First-principles data

IrKCs2I6 (Fm-3m, no. 225) | r2SCAN+rVV10 | electrons per atom (filled shells, I 5p) 5.4 | band centre from the valence band top (filled shells, I 5p) -1.66 eV